DFT results

## ordered Sc0.75In0.25N (Pm-3m), -1% uniaxial strain along [111]
DFT-HSE06 results
calculated band gap Eg: 1.4 eV